We ran LDA on Ag2Al6AsP3Te4 (space group Fmm2, #42) (remark: doubtful: it includes the strain energy of another functional's geometry) and found that its mixing energy relative to AgAl3As2Te2 and AgAl3P2Te2 in the P-4m2 structure is 0.997 meV atom⁻¹.